DFT results

According to r2SCAN+rVV10, Cu$_2$CdGeO$_4$ [I$\bar{4}$2m] has a volume of 13 Å³ per atom.